First-principles data

We ran DFT-r2SCAN on Fe incorporated on the Ga sublattice in GaAl3P4 (P-43m) (alloy with ordered site occupancies) and found that its nearest-neighbour Fe–P distance, charge state 0 is 2.35 angstrom, its magnitude of the Fe displacement from its lattice site for defect charge 0 is 0.00 angstrom, its nearest-neighbour Fe–P distance, charge state -1 is 2.35 angstrom and its magnitude of the Fe displacement from its lattice site for defect charge -1 is 0.00 angstrom.